Within HSE06-D3(BJ)//r²SCAN+rVV10 with a CCSD(T) cluster correction, the etch step (*Si)GeF3 → *SiF + GeF2(g) (GeF2 leaving) on slab of Si(111) whose top-layer atoms are each capped with one H (simulation cell of 1.15 nm²) (remark: r2SCAN+rVV10 missed its lab check on barriers) is found to have an activation barrier of 1.35 eV.
The reaction N-H* + N-Ti(NH2)3* → (N)2Ti(NH2)2* + NH3 (condensation; following N-H* + TiCl4 → N-TiCl3* + HCl and then N-TiCl3* + NH3 → N-TiCl2(NH2)* + HCl and then N-TiCl2(NH2)* + NH3 → N-TiCl(NH2)2* + HCl and then N-TiCl(NH2)2* + NH3 → N-Ti(NH2)3* + HCl; the grafted Ti is bonded to one NH and one NH2 of the surface) on (10-10) surface of AlN with one NH2 group on each outermost aluminum atom and one hydrogen atom on each outermost nitrogen atom (in-plane supercell area of 0.93 nm²) was studied in rev-vdW-DF2//r²SCAN+rVV10 (remark: not checked against measurements), where its activation barrier equals 0.39 eV and its reverse barrier (from the adsorbed products) equals 0.48 eV.
The ligand transfer F* + SiCl(CH3)3 → Cl* + SiF(CH3)3, which hands Cl to a top Al atom (originally bonded to 2 O and 2 F) on surface-fluorinated α-Al2O3(0001), 10.2 F nm⁻² (surface area of 1.37 nm² per cell) was studied in r²SCAN+rVV10 (remark: this method missed its lab check on barriers; the starting site has a lower form), where its activation barrier (from the adsorbed state) equals 0.49 eV, its transition-state energy (relative to the separated reactants) equals -0.36 eV and its reverse barrier (from the adsorbed products) equals 0.73 eV.
The reaction CH3* + H* → CH4(g) (recombinative desorption) at two top atoms that face each other across a trough (Ga-CH3 and Sb-H) on otherwise clean GaSb(110) (1.58 nm² cell) was studied in HSE06-D3(BJ)//r²SCAN+rVV10 (remark: r2SCAN+rVV10 missed its lab check on barriers), where its activation barrier equals 1.13 eV and its reverse barrier (from the adsorbed products) equals 2.04 eV.